Calculated properties

According to DFT (r2SCAN), Sr2PtHfO6 [P21/c] has a nearest neighbours (Pt–O) of 2.01 Å, a nearest neighbours (Hf–O) of 2.06 Å and a nearest neighbours (Sr–O) of 2.55 Å.
At the r2SCAN+rVV10 level, C8H24InPSi2 [P-1] shows a distance to the next valence band of 0.25 eV.
At the r2SCAN+rVV10 level, Ag2NiVSe4 [P-42m] shows a shear modulus of 10.2 GPa, a Young's modulus of 27.4 GPa, a Poisson ratio of 0.35, a density of 5.28 g/cm³, a hydrostatic bulk modulus of 29.3 GPa and a universal anisotropy index of 2.1.
According to r2SCAN+rVV10, Y6AuBr10 [P-1] has a volume of 30 Å³ per atom.
According to r2SCAN+U, TaMn2Ba3O9 [C2/m, no. 12] has a distance to the next valence band of its spin of 0.47 eV.
At the DFT (r2SCAN) level, LiEu2Ge3 [Pnnm] shows a shear modulus of 33.9 GPa, a Young's modulus of 82.3 GPa, a Poisson ratio of 0.21, a density of 6.24 g/cm³, a hydrostatic bulk modulus of 47.7 GPa and a universal anisotropy index of 0.34.
At the r2SCAN+rVV10 level, KLaTe2 [R-3m] shows a bulk over shear modulus of 1.66, a longitudinal sound speed of 3.32 km/s, a transverse sound speed of 1.92 km/s, a mean sound speed of 2.13 km/s, a Debye temperature of 188 K and a minimum lattice thermal conductivity of 0.35 W/(m K).
At the r2SCAN+U+rVV10 level, RhNiRbCl6 [P312, no. 149] shows a mean electron effective mass of 10.00 electron masses.
At the r2SCAN+rVV10 level, C4H9NO [P2_1/c, no. 14] shows an energy above hull of 53 meV/atom, a cohesive energy of 4.32 eV/atom and a density of 1.22 g/cm³.
According to r2SCAN+U, NiTe2O5 [Pnma, no. 62] has a sizes of spin moments (with spin-orbit coupling, Ni) of 1.70 μB.
At the DFT (r2SCAN) level, Nb2W [Fmmm] shows an absorption of a small sphere in water (400 to 700 nm) of 12 μm²/μm³ and an absorption of a small sphere in water (700 to 1350 nm) of 4.4 μm²/μm³.
According to DFT (r2SCAN), ErCu4Al8 [I4/mmm] has an interband ε2 (3 eV) of 22 and an interband ε2 (5 eV) of 6.4.